According to ωB97X-D3(BJ), the gas-phase reaction Al(CH3CH(CH3)O)(CH3)2 + Si(CH3)(OSiH3)3 → Al(CH3)3 + Si(OSiH3)3(OCH(CH3)2) (second reactant: a molecular model of a methyl; surface modeled: a low-k organosilicate) has a Al-O distance (reacting bond in the first reactant) of 1.70 Å, a Al-O Mayer bond order (reacting bond in the first reactant) of 1.14, a Hirshfeld charge on the Al in the first reactant of 0.61 e, a Si-C distance (reacting bond in the second reactant) of 1.84 Å, a Si-C Mayer bond order (reacting bond in the second reactant) of 1.22 and a Hirshfeld charge on the Si at the reaction site in the second reactant of 0.57 e. At the HSE06 level, an O interstitial in calcium difluoride (space group Fm3̄m) (remark: a lower state may be missing; the guest may have taken a host atom's site; this method missed its lab check on levels) shows an emission width at 300 K (hole capture at charge -2) of 0.81 eV. According to r2SCAN, hcp-Ru STGB (101̄1)[12̄10] with Al solute (one solute atom per 0.66 nm²) (remark: only its sign was checked against measurements) has a Rice-Wang change in the work of separation per solute atom (negative if embrittling) (solute at its most stable site on either fracture surface) of -0.62 eV and a change in the work of separation per area (solute at its most stable site on either fracture surface) of -0.15 J/m². According to HSE06, hafnium copper silicide (Hf₄CuSi₄) (space group C2/m) (r2SCAN structure, axes b < c < a) has a product ρλ of resistivity and mean free path (constant mean free path, from the conductivity's mean over directions) of 21.7 ×10⁻¹⁶ Ω m². At the HSE06 level, substitutional Re on the B site in h-boron nitride (space group P6₃/mmc) shows a distance from the Re atom to its nearest neighbour, N (charge +2) of 1.84 Å, a displacement of the Re atom from the lattice site (charge +2) of 1.12 Å, a distance from the Re atom to its nearest neighbour, N (charge +1) of 1.87 Å, a displacement of the Re atom from the lattice site (charge +1) of 1.22 Å, a distance from the Re atom to its nearest neighbour, N (charge 0) of 1.91 Å and a displacement of the Re atom from the lattice site (charge 0) of 1.36 Å. According to HSE06-D3(BJ)//r²SCAN+rVV10, the etch step HCl(g) → Cl (on 1 Mg) + H (on 1 O) (HCl splitting its H-Cl bond, starting over Mg and O) on bare MgO(100) slab (1.41 nm² cell) has a calculated gap of the thin slab with its surface states (before the step) of 4.86 eV, a highest occupied level of the slab (before the step, relative to vacuum) of -6.12 eV, a lowest unoccupied level of the slab (before the step, relative to vacuum) of -1.26 eV and a calculated gap of the thin slab with its surface states (with the products adsorbed) of 4.90 eV. At the LAK with a full core hole on r²SCAN geometries level, an O atom (neighbours Ga at 1.89 Å (which has 4 O), In at 2.10 Å (5 O), In at 2.11 Å (6 O)) in InGaZnO₄ in a low-density amorphous state at 5.53 g/cm³ (defect-free, quenched sample 2, 1 eV broadening, energy scale calibrated to ZnO's measured peak) (remark: such values missed their lab check; a learned potential made the glass) shows an onset of the O K-edge absorption (where the cross-section reaches 0.25 Mb) of 531.87 eV, a centroid of the O K-edge absorption (over 528 to 548 eV) of 538.30 eV, a peak energy of the O K-edge absorption (1st of 4 peaks) of 533.4 eV, a peak energy of the O K-edge absorption (2nd of 4 peaks) of 536.8 eV, a peak energy of the O K-edge absorption (3rd of 4 peaks) of 539.5 eV and a peak energy of the O K-edge absorption (4th of 4 peaks) of 547.0 eV. According to r²SCAN-D4//ωB97X-D3(BJ), the gas-phase dissociation Ru(dmbd)(CO)3 → Ru(CO)3 + dmbd (dmbd: 2,3-dimethylbutadiene) (remark: not checked against measurements) has a bond dissociation energy at 0 K of 2.84 eV. At the PBE0-D3(BJ) on r²SCAN+rVV10 geometries level, the reaction B-O + NH3 → B-NH2 + H-O of one molecule with one B-O bond in BSG oxide with a 4:15 B-to-Si atomic ratio (simulation cell Si₃₀B₈O₇₂) (at one 1.37 Å bond picked for a low product, with the attacked B bonded to 3 O, and the leaving O to 2 B at an angle of 130° to the bond) (remark: not checked against measurements; the glass is a bond-switching model) shows an energy of the molecule beside the bond before it reacts (relative to the free gas and the empty glass) of -1.05 eV. At the r²SCAN+rVV10 level, Ru at the coincidence interface of Cu(111) with two sheets of graphene (substituting on the most open Cu site, one solute atom per 0.66 nm², matched at 12:13 surface cells, rotated by 16.1°, graphene strained by -1.5% and -1.5%) (remark: not checked against measurements; an idealized interface, with no sites tried inside the graphene) shows a segregation energy from a substitutional site in bulk Cu (negative if bound) of 0.28 eV. According to r²SCAN + Landauer transport, interstitial F at the Σ3 (112)[1-10] symmetric tilt grain boundary in fluorite CoSi2 (0.96 solute atoms per nm²) (remark: this method missed its lab check on pure metals' clean boundaries; may not be converged) has a specific resistance added to the clean boundary's of 0.1 fΩ m², a specific resistance of 1.81 fΩ m², a mean electron reflection probability of 59.4 % and a Landauer conductance per area of 0.3287 ×10¹⁵ S/m². At the r²SCAN+rVV10 level, polar orthorhombic (Pca21) ZrO₂ with Ge on 6.25% of the cation sites ((111) film at +2% biaxial strain, one quasi-random Zr30Ge2O64 cell, uniform polarization reversal with the polar and spacer layers swapping roles) (remark: not checked against measurements; the polar phase is strongly distorted) shows a switching barrier of 6.7 meV per formula unit, an energy of the reversed state relative to the start, with the dopants left in place of 0.0 meV per formula unit, a spontaneous polarization (half the charge switched along c) of 35.3 μC/cm² and a spontaneous polarization (normal to the film) of 20.1 μC/cm².